ZnBe3Te3S [No. 160]; PBEsol; arithmetic mean of the Voigt and Reuss shear moduli 38.41 GPa; aggregate Young's modulus Y (VRH) 95.95 GPa; ΔE_mix vs. P-43m Be3ZnTe4 and P-43m Be3ZnS4 58.79 meV per atom; Poisson's ratio (Voigt–Reuss–Hill average) 0.249; longitudinal sound speed in the polycrystalline material 4.823 km/s; v_t (polycrystal) 2.788 km/s
In3Ga2As4Sb [R3m], (11-20) surface, 6.4 Å film; HISS; ionisation energy 5.50 eV